DFT results

Y3Co2Ni [P4/mmm], (110) surface, 4.7 Å film; HSE06; WF: 2.77 eV
(10-11)-oriented Cu2Hf surface [P6/mmm], 11.2 Å thin film; r²SCAN; WF: 4.25 eV
(11-20)-oriented AlBa2GaPd6 surface [R-3], 6.6 Å thin film; HSE06; WF: 3.54 eV
(11-20)-oriented Co4CuPt2 surface [R-3m], 5.2 Å thin film; r²SCAN; WF: 4.64 eV
Co2Pt2Cu [Imm2], (010) surface, 3.6 Å film; r²SCAN; WF: 4.83 eV
(010)-oriented C6TaV5 surface [C2/m], 8.9 Å thin film; GGA-PBEsol; WF: 4.46 eV
IrNiSrZn, (11-20) surface slab, thickness of about 8 Å, with substitution of the outermost Ir by Pt; r2SCAN-L; WF: 3.68 eV
(110)-oriented PdRuTi4 surface [P4/mmm], 8.6 Å thin film; r²SCAN; WF: 4.18 eV